Task: estimate the HSE06 result for hexagonal La3ZnZrSe7 (space group P63).
Answer: calculated band gap 0.00 eV

Q: What does anisotropic Eliashberg theory in r2SCAN give for tetragonal Nb2CuZn5 (space group P4/mmm)?
A: The superconducting temperature by anisotropic Eliashberg theory in r2SCAN is 0.1 K.